Compound & Space group & Case & Method & Remark & Result \\
\hline
oxygen vacancy near the a-Al₂O₃/a-InGa₃Zn₂O₈ interface & - & 6.7 Å into the amorphous InGa3Zn2O8 from interface 2, total charge +1, reaction: H in the O vacancy → the vacancy + H on a nearby anion & HISS + transition-state theory with a kT/h prefactor & one path at one site in one model; more than one step, with one saddle converged; the products have a lower arrangement; not checked against measurements & log10 k_r (s⁻¹, ZPE-corrected, T = 125 °C) -8.3; log10 k_r (s⁻¹, ZPE-corrected, T = 400 °C) 0.6 \\
α-cristobalite SiO2(101) with 2.4 OSiMe3 and 2.4 OH per nm² & - & reaction O-H* + HfCl4 → O-HfCl3* + HCl (first ligand exchange), 1.63 nm² supercell & ωB97M-V//r²SCAN+rVV10 & not checked against measurements & binding energy before reaction (negative if bound) -1.13 eV; reaction energy from separated reactants to separated products -0.28 eV; energy of the adsorbed products relative to the separated reactants, before desorption -0.71 eV; desorption energy of the gas-phase product 0.44 eV \\
anatase TiO2 with 2 La for Ti and 1 Mo for Ti in 8 formula units & - & lowest arrangement found, stress-free, space group P1, the ideal anatase cell's axes a ≤ b, single domain at 0 K and fixed strain & r²SCAN+rVV10 with PBEsol's Born charges and ε∞ & this method missed its lab check; the anatase cell is probably only metastable; the anatase cell is partly reconstructed & average static dielectric constant 28.7; ε_s along a 40.8; static dielectric tensor component ε_bb 28.4; c-axis static dielectric constant 16.8 \\
gas-phase dissociation LiMe⁻ → Li⁻ + CH3 & - & - & ωB97M-V//ωB97X-D3(BJ) & not checked against measurements; more diffuse functions might bind the anion more & dissociation energy D_0 1.82 eV \\
gaseous HCl & - & name: hydrogen chloride & ωB97X-D3(BJ) & - & ZPE correction 0.188 eV; harmonic frequency ω_e 3029 cm^-1 \\
clean amorphous InGaZnO₄ surface & - & surface O atom (bonded to 3 Zn, and to Al of the adsorbate; 1.6 Å below the adsorbate-free surface's top heavy atom) beside reacted AlEt3 (split into C4H10Al (on O) and C2H5 (on Ga)), θ = 0.86 nm⁻² & r²SCAN+rVV10 & one small patch, and a learned potential made the glass; other products may be lower & distance from O to its nearest bonded Zn neighbour 1.85 Å; maximum O–Zn bond length 2.13 Å; oxygen–aluminum bond distance to the adsorbate 1.87 Å \\
CH₃C(CH₂)OH(a) → CH₃C(CH)OH(a) + H(a) on the Cu(111) facet & - & - & harmonic transition-state theory on optB88-vdW//rev-vdW-DF2 & the same calculation in rev-vdW-DF2 missed its lab check on barriers & log10 of the forward rate coefficient in s⁻¹ at 200 °C -0.6; log10 of the forward rate coefficient in s⁻¹ at 300 °C 1.7; log10 of the forward rate coefficient in s⁻¹ at 400 °C 3.4; log10 of the reverse reaction rate per site in s⁻¹ at unit coverages and 300 °C 6.0; log10 of the reactive sticking coefficient at 300 °C -9.0 \\
iridium oxide (IrO₂) & P4₂/mnm & vacancy-assisted Cu migration, at an Ir lattice site with a paired Ir vacancy, rich limits bounded by the pure elements or by spontaneously forming vacancies, no competing compounds included & r2SCAN meta-GGA & this method missed its lab check; a structure wasn't relaxed in its final electronic state; diffusion in real samples may be far faster & activation energy of diffusion with equilibrium vacancies, Ir-rich 8.52 eV; activation energy of diffusion with equilibrium vacancies, O-rich 5.66 eV \\
wurtzite AlN with Zn on 16.7% of the cation sites and Hf on 16.7% of the cation sites & - & (0001) film at +3% biaxial strain, one quasi-random Al32Zn8Hf8N48 cell & r²SCAN+rVV10 & this method missed its lab check & ε∞ (E ⊥ c) 5.12; extraordinary component of the high-frequency dielectric tensor, E ∥ c 5.35 \\
gaseous GaH3(AsH3) & - & name: (arsine)trihydridogallium & binary-encounter-Bethe (BEB) theory on Hartree-Fock orbitals with an ωB97M-V threshold & not checked against measurements & 100 eV total electron ionisation (EI) cross-section 8.88 Å²; 200 eV total electron ionisation (EI) cross-section 6.80 Å²; 500 eV total electron ionisation (EI) cross-section 4.02 Å²; 1000 eV total electron ionisation (EI) cross-section 2.48 Å² \\
clean Mo(110) & - & reaction Mo(NtBu)2(NMe2)2 → Mo(NtBu)(NMe2)2* + NtBu* (Mo(NtBu)2(NMe2)2 = bis(tert-butylimido)bis(dimethylamido)molybdenum) at a full inhibitor layer of 3-hexyne (bound by hexyne → C6H9* + ½ H2; 3.3 per nm²), less one molecule per cell,, surface cell area 1.54 nm² & rev-vdW-DF2//r²SCAN+rVV10 & not checked against measurements; the inhibitors move aside, over an unknown barrier & reaction energy before product desorption, relative to the separated reactants 0.97 eV \\
unsupported (101) nanosheet comprising 8 cationic layers of orthorhombic Pca21-ZrO₂ & - & polar axis ∥ c, HCl coverage of 1 per 37 Å² cell on each face, face signs from as-cut P & one-shot HSE06 on r²SCAN+rVV10 orbitals and geometries & not checked against measurements; the film left that phase as it relaxed, and what it became depends on the search; sensitive to the arrangement of H; the k-mesh can miss a band edge & surface ionization energy at the positive end of the polarization 8.52 eV; ionization potential of the negatively polarized surface 7.73 eV; P+ surface electron affinity 3.14 eV; electron affinity (negative polarization face) 2.34 eV; calculated bandgap (counting any surface states) 5.38 eV \\
reaction SiF₂(OSiH₃)₂ + NH₃ → SiF₂(NH₂)(OSiH₃) + SiH₃(OH) in aqueous solution & - & non-ionized species at 1 mol·L⁻¹ in pure water, solvent not modeled explicitly & LC-ωPBE-D3(BJ)/SMD//B3LYP-D4 & checked against only a few measurements & ΔG of reaction (25 °C) 39.4 kJ mol⁻¹ \\
bare GaN(10-10) & - & surface Ga atom (bonded to 3 N, and to S of the adsorbate; 0.1 Å above the adsorbate-free surface's top heavy atom) beside reacted EtSH (split into C2H5S (on Ga) and H (on N)), coverage 1.01 per nm² & PBEsol ΔSCF on r²SCAN+rVV10 geometries & its lab check passed, but had no case like this; its calibration, in a metal, may not carry over; other products may be lower & Ga 2p3/2 BE (vs. E_vac of the adsorbate-free surface, one-point calibration to experiment) 1121.74 eV \\
complexation equilibrium [SnF₂(H₂O)₄]²⁺ + F⁻ ⇌ [SnF₃(H₂O)₃]⁺ + H₂O in water & - & - & LC-ωPBE-D3(BJ)/SMD//B3LYP-D4 with no outer waters & the same calculation in ωB97M-V/SMD missed its lab check; the method's mean absolute error on like measurements is 8.8 log units & log K for binding at 25 °C 27.1 \\
Si₀.₅Ge₀.₅(100)-2×1 passivated with one chlorine atom per dimer atom & - & recoil ejection of GeCl from the surface, kick along the outward normal to the group GeCl as a whole, which has 2 Ge-Ge and 1 Ge-Si bonds to the surface and whose Ge lies 2.05 Å below the highest atom, 1.22 nm² cell at 0 K & r²SCAN molecular dynamics & not checked against measurements; the threshold for a recoil of one of its atoms alone could be quite different & recoil energy at the ejection threshold 6.81 eV; ratio of threshold recoil energy to frozen-atom removal energy 1.34 \\
F-covered monoclinic ZrO₂(1̄11), 18.0 F atoms/nm² & - & reaction Zr(HCOO)3* + F* + HCOOH(g) → Zr(HCOO)4* + HF(g) at a top Zr atom (originally bonded to already come out onto the surface, 6.4 Å from its site, and has 6 F), rebuilt surface geometry, in-plane cell area 1.33 nm² & rev-vdW-DF2//r²SCAN+rVV10 & not checked against measurements; includes a rearrangement of the surface; the surface has many rebuilt forms, and lower ones may exist; the surface is metastable, as it has a lower form & energy change on ligand uptake 0.04 eV \\
As in place of one Ir atom in the top plane of the stepped Ir(211) surface & - & - & RPBE on rescaled rev-vdW-DF2 geometries & the same calculation in rev-vdW-DF2 missed its lab check on pure metals & energy change on replacing one iridium atom with arsenic drawn from gaseous AsH₃ less 3/2 H₂, the removed atom going to solid iridium -2.02 eV; solute segregation energy (zero at the corresponding site 4.6 Å deep, negative where this site is more stable) -3.23 eV \\
the gas-phase dissociative ionization e⁻ + ZrF4(PH3) → ZrF3(PH3)⁺ + F + 2 e⁻ & - & - & PBE0-D3(BJ)//ωB97X-D3(BJ) & not checked against measurements & thermochemical reaction threshold ΔE(0 K) 12.73 eV \\
copper dialuminide (CuAl₂) & I4/mcm & hydrogen atoms inserted at random interstitial positions, 6.2 defects per 100 lattice sites & DFT (PBEsol) & - & crystallographic density D_x 4.41 g/cm3; (V − V_perfect)/V_perfect at equal number of lattice sites (uncertainty ≥ 0.5 pp) 2.0 % \\
a-In–Ga–Zn–O with cation ratio In:Ga:Zn = 4:2:3 & - & O atom (of a hydroxyl; neighbours Zn at 1.94 Å (which has 5 O), In at 2.11 Å (5 O); H at 1.017 Å; 1.02 Å from the defect) at interstitial H (charge +1; as a hydroxyl; nearest metals Zn at 2.3 Å, In at 2.4 Å, Ga at 2.5 Å, Zn at 2.7 Å and In at 3.0 Å), broadened by 1 eV, energy scale aligned to the experimental peak of ZnO & LAK with a full core hole on r²SCAN geometries & such values missed their lab check; a learned potential made the glass; includes a lasting rearrangement of the glass & E_onset (O K-edge, σ = 0.25 Mb) 533.22 eV; spectral centroid E_c of the oxygen K-edge absorption in the range 528 to 548 eV 539.61 eV; location of the 1st of 4 maxima in the O K-edge absorption cross-section 535.0 eV; photon energy of O K-edge absorption peak 2 of 4 537.4 eV; photon energy at the 3rd of 4 O K-edge absorption maxima 540.1 eV; 4th peak energy in O K-XANES (of 4 peaks) 544.9 eV \\
a shorted capacitor of wurtzite GaN (0001) between Nb-ended NbN(111) electrodes & - & 8 cation planes thick, rock-salt NbN strained to fit the film, single domain, at the interface that the polarization points away from & r²SCAN+rVV10 & not checked against measurements; an interface reacted & area-normalised count of contacts from film nitrogen to electrode niobium 11.4 per nm²; d_min(N_film–Nb_electrode) 2.13 Å; average N(film)–Nb(electrode) bond length 2.13 Å; area-normalised count of contacts from film gallium to electrode niobium 34.2 per nm²; d_min(Ga_film–Nb_electrode) 3.31 Å; average Ga(film)–Nb(electrode) bond length 3.31 Å \\
hydrogen interstitial defect in a-In-Ga-O, In/Ga = 1/2 & - & Fermi energy at E_C, chemical potential set by ½H₂ & HSE06 (relaxed in HSE06) & a learned potential made the glass; not checked against measurements & σ(E_f) at the most stable site across samples, q = +1 0.14 eV; std. dev. over samples of E_form at the lowest-energy site (charge -1, hydride sites only at charge -1) 0.11 eV \\
tungsten disilicide (WSi₂) & I4/mmm & suspended (110)-oriented film, 0.68 nm in thickness,, 3 atomic planes, ordered array of 5.6 O adatoms per nm² on the upper surface & RPBE on rescaled r²SCAN geometries & not checked against measurements & E_ads per O atom (vs. ½ O₂, negative = exothermic, ZPE excluded) -2.87 eV \\